Computed values

HSE gives the Nb 3d5/2 core level of NbS [P-6m2] a BE relative to E_F of 202.64 eV. GGA-PBEsol gives Zr₂S [No. 58] a superconducting energy gap of 0.041 meV, a London length λ_L of 120 nm, a SC coherence length (ξ) of 750 nm, a phonon-enhanced Sommerfeld coefficient of 5.9 mJ/(K² mol of formula units), a total DOS at the Fermi level (both spins) of 0.60 per eV per atom and a plasma energy ħω_p of 1.9 eV. r²SCAN predicts that CaSnV₂O₈ [No. 12] has an rms displacement u_rms of Ca along [100] at T = 298 K of 0.120 angstrom, an rms vibrational amplitude of Ca in the b direction at 298 K of 0.128 angstrom, a root mean square atomic displacement (Ca, ∥ c, 298 K) of 0.080 angstrom, an rms displacement u_rms of Sn along [100] at T = 298 K of 0.081 angstrom, an rms vibrational amplitude of Sn in the b direction at 298 K of 0.071 angstrom and a root mean square atomic displacement (Sn, ∥ c, 298 K) of 0.074 angstrom. r²SCAN gives Zn₂SiO₅ [No. 44] (at 600 K) a frequency at which the normalised accumulated lattice thermal conductivity reaches 50% of 43 cm^-1 and a frequency at which the normalised accumulated lattice thermal conductivity reaches 90% of 115 cm^-1.